Calculated properties

[RPBE] PtCu3Al8 [C222] (remark: doubtful: it includes the strain energy of another functional's geometry): formation energy per atom = -0.24 eV atom⁻¹
[r²SCAN] Sc5InN6 [P2/m]: formation energy per atom = -1.80 eV atom⁻¹
[GGA-PBEsol] NaLaHf2O6 [Fm-3m] (remark: doubtful: it includes the strain energy of another functional's geometry): formation energy per atom = -3.28 eV atom⁻¹
[DFT-LDA] Bi2ScLuO6 [P3m1] (remark: doubtful: it includes the strain energy of another functional's geometry): formation energy per atom = -2.51 eV atom⁻¹